Computed values

| formula | space group | case | experiment | method | remark | valence band maximum below the vacuum level [eV] |
|---|---|---|---|---|---|---|
| YHBrI | - | neutral Br vacancy in a sheet, 36-atom cell | - | r2SCAN+rVV10 | doubtful | 4.35 |
| NaRhS2 | P-3m1 | (11-20) surface, 10.8 Å film | - | HSE12s | - | 5.42 |
| orthorhombic ordered Cd$_{0.5}$Zn$_{0.5}$S$_{0.5}$Se$_{0.5}$(110) | Pmn2$_{1}$, no. 31 | 14.0 Å thick film | - | HSE06 | - | 6.42 |
| tetragonal CsRbCaCl$_{4}$(100) | I4mm, no. 107 | 8.0 Å thick film | - | GAM | - | 5.92 |
| monoclinic Tl$_{2}$Cu$_{2}$ZrS$_{4}$(010) | C2/m, no. 12 | 5.6 Å thick film | - | LDA | - | 4.85 |
| Ag$_{2}$TeI$_{6}$ | - | isolated sheet | - | EV93 | - | 5.55 |
| monoclinic Ca$_{2}$Nb$_{2}$O$_{7}$(110) | C2/m, no. 12 | 10.9 Å thick film | - | HSE06 | - | 7.66 |
| Sr$_{2}$V$_{2}$O$_{7}$ | - | (110)-cut slab, film thickness ~12 Å, plane indexed on the ordered lattice, Se replacing the outermost O atoms | - | SOGGA | - | 6.19 |
| tetragonal Al$_{2}$TeSe$_{4}$(100) | I4/m, no. 87 | 11.2 Å thick film | - | HSEsol | - | 6.43 |
| alpha-Rb$_{2}$Te(010) | Pnma, no. 62 | 8.2 Å thick film | Rb2Te (phase not stated): ionisation energy 3.7 eV (photoemission threshold) | HSE06 | - | 3.70 |
| monoclinic BiSb$_{5}$SeTe$_{8}$ | Cm, no. 8 | isolated sheet, 1-layer | - | rVV10 | doubtful | 5.21 |
| Sr3Cd2P4 | C2/m | (010) surface, 4.3 Å film | - | HSE06 | - | 3.27 |
| orthorhombic HfO$_{2}$(100) | Pmn2$_{1}$, no. 31 | 6.8 Å thick film | - | r²SCAN | - | 6.01 |
| Ga2Al3As3Sb2 | Imm2 | (100) surface, 4.1 Å film | - | PBEsol | - | 4.92 |
| monoclinic Sr$_{2}$In$_{2}$O$_{5}$(100) | C2/m, no. 12 | 4.8 Å thick film | - | r2SCAN+rVV10 | - | 4.03 |
| monoclinic ordered HfSe$_{0.5}$Te$_{1.5}$ | Pm, no. 6 | isolated sheet, 1-layer | - | r2SCAN+D3(BJ) | - | 4.86 |
| triclinic ZrSe$_{2}$Br$_{2}$ | P-1, no. 2 | isolated sheet, 1-layer | - | rVV10 | - | 5.99 |
| tetragonal ordered Mg$_{0.4}$Cd$_{0.2}$Zn$_{0.4}$S(100) | I-4m2, no. 119 | 3.9 Å thick film | - | r2SCAN+D3(BJ)-ATM | - | 6.31 |
| monoclinic Ga$_{2}$AlAsTe$_{3}$(010) | Cm, no. 8 | 10.2 Å thick film | - | r²SCAN | - | 5.01 |
| triclinic KCl$_{3}$(001) | P-1, no. 2 | 7.6 Å thick film | - | HSEsol | - | 7.92 |
| rhombohedral AgCl(11-20) | R3m, no. 160 | 10.4 Å thick film | AgCl (Fm-3m): ionisation energy 7.55 eV (UPS) | PBEsol | - | 6.39 |
| HfZrSe2Te2 | Pm | sheet, 4 layers | - | r²SCAN | doubtful | 5.04 |
| trigonal MgYAlGe$_{2}$(11-20) | P3m1, no. 156 | 8.5 Å thick film | - | r²SCAN | - | 3.89 |
| Mo5S7SeTe2 | Cm | sheet, 2 layers | - | rev-vdW-DF2 | doubtful | 5.27 |